Calculations on the reaction Rh(CH2CHCHCH2)(Cp)* → Rh(CH2CHCHCH)(Cp)* + H* on Rh(111) with harmonic transition-state theory on rev-vdW-DF2 (remark: this method missed its lab check on barriers; DFT didn't follow the whole path) yield a base-10 logarithm of the forward reaction rate constant in s⁻¹ at 200 °C of 7.7, a base-10 logarithm of the forward reaction rate constant in s⁻¹ at 300 °C of 8.6, a base-10 logarithm of the forward reaction rate constant in s⁻¹ at 400 °C of 9.2, a log10 of the reverse rate coefficient in s⁻¹ per surface site at 300 °C, for unit coverages of the reacting species of 2.2 and a log10 of the reactive sticking probability at 300 °C of 0.0. With harmonic transition-state theory on optB88-vdW//rev-vdW-DF2, we obtain for the reaction MoCpN(CO)* → MoN(CO)* + (Cp)* on Mo(110) (remark: the same calculation in rev-vdW-DF2 missed its lab check on barriers; only an estimate, as no saddle converged) a base-10 logarithm of the forward reaction rate constant in s⁻¹ at 200 °C of -3.2, a base-10 logarithm of the forward reaction rate constant in s⁻¹ at 300 °C of -0.5, a base-10 logarithm of the forward reaction rate constant in s⁻¹ at 400 °C of 1.5 and a log10 of the reverse rate coefficient in s⁻¹ per surface site at 300 °C, for unit coverages of the reacting species of 3.1.